First-principles data

Q: What does r2SCAN+rVV10 give for SiH₂Cl₂ on a fluorinated rutile GeO₂(110) slab with 5.6 terminal and 5.6 bridging F per square nanometre (coverage 0.93 per nm², reacted: split into SiHFCl2 (with F from the surface, unbound) and H (on Ge), 1 Si-H bond opened) (remark: not checked against measurements; depends on the slab's thickness; other products may be lower)?
A: The reactive chemisorption energy, gas-phase reference (negative = exothermic) is -1.27 eV.

Q: What does HSE06-D3//r2SCAN+rVV10 give for NH₂ on chlorine-treated α-Al₂O₃(0001) with 5.1/nm² terminal Cl and 5.1/nm² bridging OH (coverage 0.73 per nm², reacted: NH3 (with H from the surface, unbound)) (remark: not checked against measurements; other products may be lower)?
A: The reactive chemisorption energy, gas-phase reference (negative = exothermic) is -1.49 eV.

Task: estimate the vdW-DF2 result for PDMAT/bare Ti(0001) (coverage 0.84 per nm², reacted: split into TaC8H25N4 (on Ti), C2H4N (on Ti) and H (on Ti), 1 Ta-N and 2 C-H bonds opened and 1 Ta-H bond formed) (remark: the same calculation in r2SCAN+rVV10 missed its lab check; other products may be lower).
Answer: reactive chemisorption energy, gas-phase reference (negative = exothermic) -4.00 eV

Task: estimate the r2SCAN+rVV10 result for SiMe3(NHSiMe3) adsorbed on bare wurtzite ZnO(10-10) (coverage 0.54 per nm², reacted: split into Si2C5H16N (on O and Zn) and CH3 (on Zn), 1 Si-C bond opened) (remark: not checked against measurements; other products may be lower).
Answer: reactive chemisorption energy, gas-phase reference (negative = exothermic) -2.61 eV